Computed values

tetragonal TiCo2PdSi8 (P4/mmm, tetragonal) | r²SCAN (remark: doubtful: it includes the strain energy of another functional's geometry) | formation energy: -0.3 eV/atom
trigonal Cu4InGa3O8 (P-3m1, trigonal) | SevenNet-l3i5 (machine-learned potential) | elastic constant C44: 28.70 GPa
orthorhombic Fe2PtPd (Pmmm, orthorhombic) | r²SCAN | calculated band gap: 0.0 eV
rhombohedral ordered In0.5Al0.5N (R3m, rhombohedral) | GGA-PBEsol (remark: doubtful) | static dielectric constant: 11